crystal; symmetry; functional; bulk elastic modulus [GPa]
ordered Ga₀.₂₅Al₀.₇₅N; P4̄3m; SevenNet-l3i5 (machine-learned potential); 189